rSCAN gives ordered K0.5Na0.5Ta0.5Nb0.5O3 (No. 47) (remark: doubtful: it includes the strain energy of another functional's geometry) an enthalpy of mixing ΔH_mix from the P4/mmm end members KNaNb2O6 and KNaTa2O6 of 0.353 meV per atom.